r²SCAN+rVV10 gives CsZnPS4 (P4/n) a volume of 27.4 Å³ per atom.

r²SCAN+rVV10 gives NiTa2S5 (Cmcm) a volume of 19.7 Å³ per atom.

r2SCAN gives Heusler LiNi2Ge a volume of 11.1 Å³ per atom.

r2SCAN gives Sr2SF2 (P-3m1) a volume of 20.7 Å³ per atom.

r²SCAN+rVV10 gives Ba2AuHgSb2 (P-6m2) a volume of 31.9 Å³ per atom.

r2SCAN predicts that K3GaP2 (Ibam) has a volume of 29.2 Å³ per atom.

HSE06+D3 gives PdIBr (P2_1) a volume of 27.4 Å³ per atom.

r2SCAN predicts that BaCd2 (Imma) has a volume of 31.8 Å³ per atom.